Calculations on a (1 0 0)-oriented Ni3In surface (space group I4/mmm) (3.8 Å film) with BEEF-vdW yield an average DOS within approximately ±0.2 eV of the Fermi level of 1.372 states/eV per atom, a spin polarization near the Fermi level of -49.16 % and a largest local spin magnetic moment μ_spin of 0.524 μ_B.

Calculations on BaCu2P2 (space group P4/nmm) with vdW-DF-cx yield an average DOS within approximately ±0.2 eV of the Fermi level of 0.386 states/eV per atom.

Calculations on the (110) surface of Ba3In2Ge4 (space group C2/m) (8.4 Å film) with PET-OMat-S (machine-learned potential) yield a γ_surf of 0.46 J/m².

Calculations on a (0 1 0)-oriented HfTa2C2 surface (space group Immm) (4.3 Å film) with r²SCAN+D3(BJ)+SOC yield an average DOS within approximately ±0.2 eV of the Fermi level of 0.519 states/eV per atom.